DFT results

formula & space group & case & functional & remark & substitution energy [eV] \\
\hline
In8PAs7 & Cm & Pb substituting for In (site 5 of 8), 1 in 16 & HSE & - & 1.47 \\
Na2NbF6 & P4_2/mnm & Sb-for-Nb substitution (Sb_Nb), sublattice concentration 1/4 & r²SCAN & doubtful & 2.64 \\
BaAg2SiSe2Te2 & C2 & As-for-Se substitution (As_Se), sublattice concentration 1/8 & optB88-vdW & doubtful: it includes the strain energy of another functional's geometry & 1.52 \\
Ge4SeTe3 & Cm & Br substituting for Se, 1 in 4 & N12 & - & 0.63 \\
Ga5Al3As7Sb & Pm & In substituting for Al (site 1 of 3), 1 in 6 & r²SCAN+SOC & doubtful: it includes the strain energy of another functional's geometry & 0.58 \\
Ti4RuAlN2 & P-6m2 & Ir-for-Ru substitution (Ir_Ru), sublattice concentration 1/4 & GGA-PBEsol & - & -0.76 \\
ordered Ta0.375Nb0.625P & Cm & Ge-for-P substitution (Ge_P) (site 4 of 8), sublattice concentration 1/16 & r²SCAN & - & 1.95 \\
Pd3Ni3GeSi2 & P31m & Sb-for-Si substitution (Sb_Si), sublattice concentration 1/6 & GGA-PBEsol & - & 1.17 \\